First-principles data

compound  space group  method  remark  result
Pb2Sn2TeS2Se  Cm  PBEsol  -  G_Hill 29.87 GPa; polycrystalline Young's modulus (Hill) 75.68 GPa; frequency of the highest optical mode at Γ in the computed cell 179.3 1/cm; enthalpy of mixing ΔH_mix from the Cm end members Pb2Sn2S3Se and Pb2Sn2Te3Se 12.04 meV/atom; polycrystalline Poisson's ratio ν (Hill average) 0.267; isotropic aggregate VP 3.643 km s⁻¹
lanthanum copper tin sulfide LaCuSnS3  Ama2, No. 40  PET-OMat-S (machine-learned potential)  -  G_Hill 11.49 GPa; polycrystalline Young's modulus (Hill) 30.38 GPa; polycrystalline Poisson's ratio ν (Hill average) 0.323; isotropic aggregate VP 3.047 km s⁻¹; S-wave velocity of the polycrystalline material 1.560 km s⁻¹; θD from the mean sound velocity 179.2 K
intermetallic CdZr2Au3  P4/mmm, No. 123  PET-OMAD-S (machine-learned potential)  -  G_Hill 24.27 GPa; polycrystalline Young's modulus (Hill) 68.16 GPa; c11 119.7 GPa; c12 111.4 GPa; c13 117.3 GPa; c33 160.6 GPa
NaAuTe  F-43m  PBEsol  -  G_Hill 22.18 GPa; polycrystalline Young's modulus (Hill) 58.35 GPa; c11 75.47 GPa; c12 41.34 GPa; c44 26.43 GPa; polycrystalline Poisson's ratio ν (Hill average) 0.316
IrAgCu2Al4  Cmm2  PET-OMat-S (machine-learned potential)  -  G_Hill 27.76 GPa; polycrystalline Young's modulus (Hill) 77.88 GPa; polycrystalline Poisson's ratio ν (Hill average) 0.403; isotropic aggregate VP 4.688 km s⁻¹; S-wave velocity of the polycrystalline material 1.891 km s⁻¹; θD from the mean sound velocity 262.6 K
Sr2CN2F2  P-3m1, No. 164  PBEsol  -  G_Hill 17.11 GPa; polycrystalline Young's modulus (Hill) 47.31 GPa; c11 98.57 GPa; c12 43.13 GPa; c13 50.69 GPa
ScBi2AsSe4Te2  Cm, No. 8  PET-OMAD-S+D3(BJ) (machine-learned potential)  -  G_Hill 26.40 GPa; polycrystalline Young's modulus (Hill) 67.24 GPa; frequency of the highest optical mode at Γ in the computed cell 246.7 1/cm; enthalpy of mixing ΔH_mix from the Cm end members ScAs3Se4Te2 and ScBi3Se4Te2 15.05 meV/atom; polycrystalline Poisson's ratio ν (Hill average) 0.274
ordered Hf0.5Ti0.5Mo3  Cmmm, No. 65  MACE-MPA-0 (machine-learned potential)  -  G_Hill 78.82 GPa; polycrystalline Young's modulus (Hill) 212.9 GPa; polycrystalline Poisson's ratio ν (Hill average) 0.351; isotropic aggregate VP 5.814 km s⁻¹; S-wave velocity of the polycrystalline material 2.788 km s⁻¹; θD from the mean sound velocity 367.2 K
AgCuIn2Se4  I-42m  PBEsol  -  G_Hill 18.20 GPa; polycrystalline Young's modulus (Hill) 49.50 GPa; c11 73.89 GPa; c12 52.91 GPa; c13 51.35 GPa; c33 71.81 GPa
intermetallic Sc3Ru2Cd  P4/mmm, No. 123  PBEsol  -  G_Hill 48.14 GPa; polycrystalline Young's modulus (Hill) 126.1 GPa; c11 207.8 GPa; c12 80.60 GPa; c13 77.07 GPa; c33 135.0 GPa
cadmium tin bismuth arsenide Cd2Sn2BiAs3  C2, No. 5  PBEsol  -  G_Hill 19.73 GPa; polycrystalline Young's modulus (Hill) 51.96 GPa; polycrystalline Poisson's ratio ν (Hill average) 0.317; isotropic aggregate VP 3.444 km s⁻¹; S-wave velocity of the polycrystalline material 1.784 km s⁻¹; θD from the mean sound velocity 191.3 K
RbScZnBr4Cl2  C2, No. 5  SevenNet-l3i5+D3(BJ) (machine-learned potential)  -  G_Hill 6.39 GPa; polycrystalline Young's modulus (Hill) 17.11 GPa; frequency of the highest optical mode at Γ in the computed cell 283.0 1/cm; enthalpy of mixing ΔH_mix from the P312 end members RbScZnBr6 and RbScZnCl6 -1.225 meV/atom; polycrystalline Poisson's ratio ν (Hill average) 0.340; isotropic aggregate VP 2.772 km s⁻¹
ScInS2  R-3m  MACE-MPA-0+D3(BJ) (machine-learned potential)  -  G_Hill 28.52 GPa; polycrystalline Young's modulus (Hill) 71.32 GPa; c11 93.80 GPa; c12 22.06 GPa; c13 23.20 GPa; c33 104.2 GPa
Ta3W2V  P4/mmm  PET-OMat-S (machine-learned potential)  -  G_Hill 49.73 GPa; polycrystalline Young's modulus (Hill) 138.4 GPa; c11 298.0 GPa; c12 167.4 GPa; c13 170.8 GPa; c33 298.7 GPa
intermetallic Ti7Ir  Pm-3, No. 200  PET-MAD-S 1.6 (machine-learned potential)  doubtful: the cell is unstable against strain in DFT  G_Hill 7.09 GPa; polycrystalline Young's modulus (Hill) 20.88 GPa; c11 164.8 GPa; c12 105.6 GPa; c44 1.05 GPa; polycrystalline Poisson's ratio ν (Hill average) 0.472
MgCu2B2  I4/mmm  MACE-MPA-0 (machine-learned potential)  -  G_Hill 54.69 GPa; polycrystalline Young's modulus (Hill) 139.2 GPa; c11 174.4 GPa; c12 68.02 GPa; c13 70.49 GPa; c33 154.7 GPa
TiSiC2  P6_3mc, No. 186  PET-OMat-S (machine-learned potential)  -  G_Hill 79.71 GPa; polycrystalline Young's modulus (Hill) 208.3 GPa; c11 327.9 GPa; c12 107.3 GPa; c13 121.5 GPa; c33 264.2 GPa
Rb4HIBr2  P2/m, No. 10  PBEsol  -  G_Hill 6.19 GPa; polycrystalline Young's modulus (Hill) 15.86 GPa; polycrystalline Poisson's ratio ν (Hill average) 0.282; isotropic aggregate VP 2.498 km s⁻¹; S-wave velocity of the polycrystalline material 1.377 km s⁻¹
titanium rhodium phosphide TiRhP  F-43m, No. 216  LDA  -  G_Hill 65.23 GPa; polycrystalline Young's modulus (Hill) 176.5 GPa; c11 254.3 GPa; c12 171.9 GPa; c44 88.76 GPa
intermetallic HfAuAl  F-43m, No. 216  PBEsol  -  G_Hill 63.05 GPa; polycrystalline Young's modulus (Hill) 163.6 GPa; c11 200.6 GPa; c12 101.3 GPa; c44 74.01 GPa
ordered KLiS0.5Se0.5  P4mm, No. 99  PET-OMat-S (machine-learned potential)  -  G_Hill 16.27 GPa; polycrystalline Young's modulus (Hill) 40.11 GPa; c11 49.81 GPa; c12 11.10 GPa; c13 16.44 GPa; c33 37.90 GPa
ordered W0.8Mo0.2N  P-6m2, No. 187  MACE-MPA-0 (machine-learned potential)  -  G_Hill 211.1 GPa; polycrystalline Young's modulus (Hill) 551.8 GPa; c11 760.1 GPa; c12 392.2 GPa; c13 257.6 GPa; c33 952.7 GPa
rubidium magnesium phosphide RbMgP  P4/nmm, No. 129  PET-OMat-S (machine-learned potential)  -  G_Hill 17.55 GPa; polycrystalline Young's modulus (Hill) 42.40 GPa; c11 65.54 GPa; c12 9.78 GPa; c13 13.74 GPa; c33 27.64 GPa
zirconium titanium silicide ZrTiSi  P-62m, No. 189  PET-MAD-S 1.6 (machine-learned potential)  -  G_Hill 68.93 GPa; polycrystalline Young's modulus (Hill) 172.7 GPa; c11 206.9 GPa; c12 67.22 GPa; c13 85.59 GPa; c33 160.5 GPa